First-principles data

| Formula | Symmetry | Theory | Computed bandgap [eV] |
|---|---|---|---|
| AsOSe2Y | P4/nmm, no. 129 | DFT-HSE06 | 0.3 |
| AuCuIn2Te4 | I-42m, no. 121 | DFT-HSE06 | 0.5 |
| CsRbYb2Bi2 | P4mm | DFT-HSE06 | 1.3 |
| C14H8S4 | P-1, no. 2 | DFT-HSE06 | 2.8 |